Crystal; System; Theory; Remark; min. W-F distance (centre to ligand) [Å]; Longest W–F distance from the central atom to a ligand [Å]; W–N distance [Å]; Smallest F–W–F bond angle [deg]; Widest F–W–F angle [deg]; Minimum F-W-N angle [deg]
gaseous WF5(NHtBu)⁺; doublet, cation of: (tert-butylamido)pentafluorotungsten; ωB97X-D3(BJ); the ion is at best metastable; 1.802; 1.816; 2.156; 89; 169; 82